Computed values

With HSE06+D3(BJ), we obtain for Ga2Se3S2 in Cm a computed band gap of 1.66 eV. With PBEsol, we obtain for cubic RhCo<sub>7</sub> in Fm-3m ((001) biaxial strain, ε = +3%) a total magnetic moment per atom of 1.56 μB per atom. With PBEsol, we obtain for cubic MnCoPtAl in F-43m an elastic stiffness coefficient c<sub>12</sub> of 172.8 GPa, an elastic stiffness coefficient c<sub>44</sub> of 126.3 GPa, a largest local spin magnetic moment μ<sub>spin</sub> of 3.360 μ_B, a MAE (positive for easy axis) of 0.000 meV per atom, an E<sub>MCA</sub>/V (easy axis positive) of 0.000 MJ/m³ and an orbital moment m<sub>orb</sub> of the most strongly magnetic element of 0.028 μ_B. With PBEsol, we obtain for orthorhombic Sc<sub>4</sub>VP<sub>5</sub> in Immm a computed band gap of 0.00 eV. With LAK, we obtain for orthorhombic MgGeS<sub>3</sub> in Pnma (remark: doubtful) an electron band mass of 0.52 m0. Calculations on tetragonal K<sub>2</sub>Ca<sub>2</sub>SbBi in P4mm with PET-OMAD-S (machine-learned potential) yield a G<sub>H</sub> of 10.12 GPa, a VRH-averaged elastic modulus E of 25.56 GPa, an elastic stiffness coefficient c<sub>11</sub> of 39.92 GPa, an elastic stiffness coefficient c<sub>12</sub> of 2.60 GPa, an elastic stiffness coefficient c<sub>13</sub> of 11.61 GPa and an elastic stiffness coefficient c<sub>33</sub> of 30.40 GPa. With LDA, we obtain for hexagonal Ba<sub>2</sub>PtNiSb<sub>2</sub> in P-6m2 a total magnetic moment per atom of 0.00 μB per atom. With r²SCAN, we obtain for Co3NiAl4 in Im-3m a density of electronic states g(E) within roughly 0.2 eV on either side of the Fermi level of 0.337 states/eV per atom, an electron spin polarization in an energy window around E<sub>F</sub> of 45.73 % and a largest local spin magnetic moment μ<sub>spin</sub> of 0.631 μ_B. With HSE06, we obtain for In2AgSb in Amm2 (on the lattice of In2AuSb) a computed band gap of 0.00 eV. With HSE06, we obtain for KSc2NbO6 in C2/m a computed minimum vertical band gap of 4.911 eV. Calculations on orthorhombic UGa in Cmmm (input structure: Cmmm, No. 65) with LDA yield a density of electronic states g(E) within roughly 0.4 eV on either side of the Fermi level of 2.001 states/eV per atom and an electron spin polarization in an energy window around E<sub>F</sub> of 2.00 %. Calculations on NaGaTe2 in P-4m2, no. 115 (+1% biaxial strain in the (001) plane) with PBEsol yield an atomic volume of 34.1 Å³ per atom.